{"compound": "KGdO2", "space_group": "R-3m, rhombohedral", "method": "PBEsol+SOC", "net magnetization [Bohr magnetons per atom]": 1.74}
{"compound": "Fe2C", "space_group": "I4/mcm, tetragonal", "method": "PBEsol+SOC", "net magnetization [Bohr magnetons per atom]": 1.10, "measured": "Fe2C (χ, C2/c): saturation moment per atom = 1.17 μB"}